SrCu2F8 in I-4 by DFT (r2SCAN) => average QTAIM atomic volume of Sr 16.3 Å³, average QTAIM atomic volume of Cu 9.4 Å³, average QTAIM atomic volume of F 13.5 Å³
Mg2Rh3Sb in P-3m1 by DFT (r2SCAN) => average QTAIM atomic volume of Mg 5.1 Å³, average QTAIM atomic volume of Rh 21.2 Å³, average QTAIM atomic volume of Sb 17.7 Å³
InIrNiZr in F-43m by DFT (r2SCAN) => average QTAIM atomic volume of Zr 12.9 Å³, average QTAIM atomic volume of Ni 14.3 Å³, average QTAIM atomic volume of Ir 22.9 Å³, average QTAIM atomic volume of In 15.9 Å³
CrAlS3 in Cmc2_1 by r2SCAN+rVV10 => average QTAIM atomic volume of Al 5.2 Å³, average QTAIM atomic volume of Cr 9.9 Å³, average QTAIM atomic volume of S 27.2 Å³
CaAgCs2Br5 in Cmc2_1 by r2SCAN+rVV10 => average QTAIM atomic volume of Cs 37.8 Å³, average QTAIM atomic volume of Ag 25.5 Å³, average QTAIM atomic volume of Ca 14.1 Å³, average QTAIM atomic volume of Br 41.0 Å³
HgO2 in C2/m by r2SCAN+rVV10 => average QTAIM atomic volume of Hg 20.0 Å³, average QTAIM atomic volume of O 11.3 Å³
InAgCuLa in F-43m by DFT (r2SCAN) => average QTAIM atomic volume of La 21.5 Å³, average QTAIM atomic volume of Cu 19.3 Å³, average QTAIM atomic volume of Ag 22.4 Å³, average QTAIM atomic volume of In 24.1 Å³
AlAu6Sr2Si in R-3m by DFT (r2SCAN) => average QTAIM atomic volume of Sr 20.5 Å³, average QTAIM atomic volume of Au 28.1 Å³, average QTAIM atomic volume of Al 6.6 Å³, average QTAIM atomic volume of Si 10.8 Å³
Ga3Na4Si3O12Cl sodalite by DFT (r2SCAN) => average QTAIM atomic volume of Na 9.5 Å³, average QTAIM atomic volume of Ga 9.0 Å³, average QTAIM atomic volume of Si 2.8 Å³, average QTAIM atomic volume of O 18.9 Å³, average QTAIM atomic volume of Cl 45.2 Å³
Al8GaAu4La in I4/mmm by DFT (r2SCAN) => average QTAIM atomic volume of La 22.3 Å³, average QTAIM atomic volume of Au 36.9 Å³, average QTAIM atomic volume of Ga 26.0 Å³, average QTAIM atomic volume of Al 8.6 Å³
BiCuBa in P-6m2 by r2SCAN+rVV10 => average QTAIM atomic volume of Ba 29.1 Å³, average QTAIM atomic volume of Cu 22.3 Å³, average QTAIM atomic volume of Bi 39.5 Å³
RuLa4Ge in C2/c by DFT (r2SCAN) => average QTAIM atomic volume of La 29.1 Å³, average QTAIM atomic volume of Ru 26.3 Å³, average QTAIM atomic volume of Ge 35.5 Å³